Simulation summary

Formula & Space group & System & Method & Remark & E$_{form}$ [eV] \\
\hline
PtPdSe$_{2}$S$_{2}$ & P2$_{1}$/c & neutral antisite selenium on the sulfur sublattice, 24-atom simulation cell, with respect to the elemental phases & DFT (PBE) & doubtful: it includes the strain energy of another functional's geometry & 0.12 \\
β-BaFe$_{2}$S$_{4}$ & - & neutral native barium interstitial, 28-atom simulation cell, with respect to the elemental phases & DFT (PBE) & - & -1.01 \\